| Formula | Symmetry | Method | Phonon cut-off frequency ν_max [1/cm] | Highest zone-centre LO frequency [1/cm] | Average phonon frequency [1/cm] | Debye temperature from the mean phonon frequency [K] | Widest gap in the phonon density of states [1/cm] | ZPE [meV per atom] |
|---|---|---|---|---|---|---|---|---|
| BaHg2O2Cl2 | P4/mbm | r2SCAN meta-GGA | 565 | 560 | 187 | 358 | 146 | 34.7 |
| CHN5O3 | Cc | r2SCAN+rVV10 | 2775 | 2770 | 797 | 1530 | 1036 | 148.3 |